{"formula": "ordered K₀.₅Na₀.₅CuMoN₂", "sg": "P4̄2m", "xc": "PET-OMAD-S (machine-learned potential)", "mixing energy relative to KCuMoN₂ and NaCuMoN₂ in the P4̄m2 structure [meV/atom]": 11.97}